First-principles data

1. BeCdGeOS₃ [P1]: SCAN0 calculated bandgap energy 4.0 eV
2. GeIn₂SnSr₃ [Imm2], cell parameters taken from Sr₃Al₂SnGe: r2SCAN meta-GGA calculated bandgap energy 0.0 eV
3. Ag₂CuMo [I4/mmm]: HSE06 hybrid DFT calculated bandgap energy 0.0 eV
4. RbCaAt3 [P63/mmc], on the lattice of CsCaAt3: HSE06 hybrid DFT calculated bandgap energy 3.3 eV
5. Ag₂C₂N₂OS [Pm]: DD-r²SCANH calculated bandgap energy 4.2 eV
6. IrPdMg2 [Fm-3m]: r2SCAN meta-GGA calculated bandgap energy 0.0 eV
7. rhombohedral double perovskite Ba₂BiO₆Sb, biaxially strained by -2% in the (0001) plane: DD-RSH-CAM calculated bandgap energy 3.7 eV
8. Ga₂GeTe [I-42d], +3% biaxial strain in (001), no Poisson relaxation: HSE06 hybrid DFT calculated bandgap energy 0.5 eV
9. PtTiZr [Imma]: DFT (PBEsol) calculated bandgap energy 0.0 eV
10. CuGaI4 [I-4], at 0.5 GPa: PBEsol+D3(BJ) calculated bandgap energy 1.3 eV
11. ordered Al₀.₅Ga₁.₅Te₃ [P1]: evGW0@r²SCAN calculated bandgap energy 1.2 eV
12. AgHfPdSi₂ [I-4m2], cell parameters taken from HfPdCuSi₂: optB88-vdW calculated bandgap energy 0.0 eV